Calculated properties

With r2SCAN, we obtain for In₄AuCa in #63 a free-carrier plasma frequency of 4.49 eV, an rms Fermi velocity ⟨v_F²⟩^(1/2) of 8.38 ×10⁵ m/s, an electrical resistivity times electron MFP of 22.4 ×10⁻¹⁶ Ω m², a min. plasma freq. of 4.15 eV, a maximum plasma frequency of 5.10 eV and a product of bulk resistivity and mean free path (ρ_0λ) along the optimal axis of 18.7 ×10⁻¹⁶ Ω m². With r2SCAN, we obtain for CuRh₄Ni₄ in #139 a free-carrier plasma frequency of 4.58 eV, an rms Fermi velocity ⟨v_F²⟩^(1/2) of 3.15 ×10⁵ m/s, an electrical resistivity times electron MFP of 9.54 ×10⁻¹⁶ Ω m², a min. plasma freq. of 4.41 eV, a maximum plasma frequency of 4.91 eV and a product of bulk resistivity and mean free path (ρ_0λ) along the optimal axis of 8.32 ×10⁻¹⁶ Ω m².